Computed values

Al3GaO8Zn2 [R-3m] was studied in r2SCAN (remark: doubtful), where its hole mass (harmonic mean over directions) equals 0.887 m_e.
RuTeTi [F-43m] (+4.5% biaxial strain in the (111) plane) was studied in PBE, where its volume equals 20 Å³ per atom.
Within MACE-MPA-0 (machine-learned potential), Al2O6ScY [Fm-3m] is found to have a lowest optical phonon at the zone centre (negative if imaginary) of -331.7 cm⁻¹.
B2C2HgLi [P-3m1] was studied in MACE-MPA-0 (machine-learned potential) (remark: doubtful: it relaxed to a cell whose proportions differ from the given one's by over 8%), where its elastic constant C44 equals 1.68 GPa.
Within r2SCAN+rVV10, PbHgI4 [R-3m] (remark: doubtful: the cell is unstable against strain in DFT) is found to have an elastic constant C11 of 13.63 GPa, an elastic constant C12 of 33.05 GPa, an elastic constant C13 of 9.41 GPa, an elastic constant C33 of 21.49 GPa and an elastic constant C44 of -0.59 GPa.
NiPt3Si4 [Pm] (-2.4% biaxial strain in the (001) plane) was studied in PBE, where its lattice constant a equals 5.371 Å, its lattice constant b equals 3.485 Å, its lattice constant c equals 6.098 Å, its density equals 11.00 g/cm³, its mean distance to the nearest neighbour equals 2.385 Å and its shortest distance from Ni to its first shell of neighbours equals 2.356 Å.
ScAlO3 [R32] (at 2 GPa) was studied in LDA (remark: doubtful), where its hole mass (harmonic mean over directions) equals 1.749 m_e.
Within SevenNet-0 (machine-learned potential), AuMgPt4 [P-6] (remark: without LO-TO splitting) is found to have a top optical phonon of 250 cm⁻¹.
CNZr2 [P4/mmm] was studied in PET-OMAD-S (machine-learned potential), where its energy relative to the R-3m order equals 4.211 meV/atom.
Al4AsSb3 [P-43m] was studied in PET-OMat-S (machine-learned potential), where its energy of formation equals -0.2 eV per atom.
Within LDA, As3Ga4Sb [R3m] (-0.8% biaxial strain in the (0001) plane) is found to have a volume of 24 Å³ per atom.
HfO6SnSr2 [I4/m] (-1% biaxial strain in the (001) plane) was studied in PBEsol, where its strain normal to the (001) plane equals 0.619 %.
Within PBEsol, Hf2O8SiZr [I-4m2] (on the lattice of Hf2TiSiO8) is found to have a hole mass (harmonic mean over directions) of 3.063 m_e.
hafnium zirconate (HfZrO4) [I-4m2] was studied in r2SCAN, where its static permittivity equals 14. In the lab, Hf0.5Zr0.5O2 (alloy, mixed orthorhombic/tetragonal) shows a static permittivity of 61 (298 K, 10 nm ALD film, oxygen-deficient (0.1 s ozone dose), 1 kHz, zero bias, small-signal capacitance).
NbS6Sn2 [P-3m1] (at 6 GPa) was studied in LDA, where its calculated band gap equals 0.0 eV.
Within LDA, a two-dimensional (2D) nanosheet of PtS4Sn is found to have a calculated band gap of 1.1 eV.